DFT results

Q: What does r²SCAN give for S2Zr (P2_1/c)?
A: The mean distance from Zr to its 7 nearest neighbours is 2.624 Å.

Q: What does r²SCAN give for ordered Hf0.75Zr0.25O2 (P1)?
A: The mean distance from Zr to its 7 nearest neighbours is 2.160 Å.

Q: What does r²SCAN give for ordered Zr0.75Ti0.25Si (Cm)?
A: The mean distance from Zr to its 7 nearest neighbours is 2.762 Å and the mean distance from Ti to its 7 nearest neighbours is 2.743 Å.

Task: estimate the r²SCAN result for ordered Hf0.75Zr0.25Ge (Cm).
Answer: mean distance from Zr to its 7 nearest neighbours 2.814 Å and mean distance from Hf to its 7 nearest neighbours 2.812 Å